Q: What does PET-OMat-S+D3(BJ) (machine-learned potential) give for C6H4ClNO2 (P1) (under 2 GPa pressure)?
A: The lowest optical phonon at the zone centre (negative if imaginary) is 66.19 cm⁻¹.

Task: estimate the WC result for lead(IV) sulfide (P4/nmm).
Answer: theoretical band gap 0.00 eV

Q: What does r²SCAN+D3(BJ) give for HfS8Ta2V (P2/m)?
A: The volume is 19.9 Å³ per atom.

Task: estimate the PBEsol+DMFT result for Ni2P (I4/mcm).
Answer: largest lasting moment of a d shell in the paramagnet 0.067 μB, largest instantaneous moment of a d shell 0.981 μB and mass enhancement of the quasiparticles 1.268